r2SCAN predicts that Nb₂NiCaN₄ in Cmcm has a formation energy per atom of -1.04 eV atom⁻¹.

r2SCAN+rVV10 predicts that RbSrBr3 in R-3 has a formation energy per atom of -2.22 eV atom⁻¹.

r2SCAN gives NpB12H12 in P1 a formation energy per atom of -0.29 eV atom⁻¹.

r2SCAN predicts that K2O2 in Immm has a formation energy per atom of -1.18 eV atom⁻¹. When K2O2 (Cmce) is measured, the formation enthalpy is -494.1 kJ/mol (298.15 K).

r2SCAN+rVV10 predicts that Ga₂MgTeSe₆ in C2/c has a formation energy per atom of -0.58 eV atom⁻¹.

r2SCAN predicts that Pd₂Mn in Pnma has a formation energy per atom of -0.45 eV atom⁻¹.

r2SCAN gives Ni₇Ta in P6̄m2 a formation energy per atom of -0.09 eV atom⁻¹.

r2SCAN gives GaCo₈Hf₃ in R3m a formation energy per atom of -0.26 eV atom⁻¹.

r2SCAN gives HfPbGeO₅ in C2/c a formation energy per atom of -2.44 eV atom⁻¹.

r2SCAN gives Mn₃HfP₂ in C2/m a formation energy per atom of -0.72 eV atom⁻¹.

r2SCAN predicts that HfLa₂Se₅ in Pnma has a formation energy per atom of -2.05 eV atom⁻¹.

r2SCAN gives Ir₂CoCr in Cmcm a formation energy per atom of -0.14 eV atom⁻¹.

r2SCAN gives Pd₅TeSe₈ in Cm a formation energy per atom of -0.23 eV atom⁻¹.

r2SCAN gives Au₂PtPd₅ in Pbam a formation energy per atom of -0.04 eV atom⁻¹.

r2SCAN gives CuPt₄La₂As₃ in P4̄m2 a formation energy per atom of -0.96 eV atom⁻¹.

r2SCAN gives Y₂SiSe in C2/c a formation energy per atom of -1.52 eV atom⁻¹.

r2SCAN predicts that MnMo₅W₆ in P1̄ has a formation energy per atom of 0.04 eV atom⁻¹.

r2SCAN predicts that In₂Pt₂RhY₃Ge in Amm2 has a formation energy per atom of -1.08 eV atom⁻¹.

r2SCAN gives In₂IrY in Cmcm a formation energy per atom of -0.67 eV atom⁻¹.

r2SCAN gives TiV3Al2C2 in P3m1 a formation energy per atom of -0.64 eV atom⁻¹.

r2SCAN predicts that Hf2ON2 in P1 has a formation energy per atom of -2.47 eV atom⁻¹.

r2SCAN+rVV10 predicts that Al₂LiKCl₈ in R3̄ has a formation energy per atom of -2.02 eV atom⁻¹.

r2SCAN predicts that Al₂CoZr₆ in P6̄2m has a formation energy per atom of -0.33 eV atom⁻¹.

r2SCAN+U predicts that CoFr₂SiO₄ in Cmc2₁ has a formation energy per atom of -2.21 eV atom⁻¹.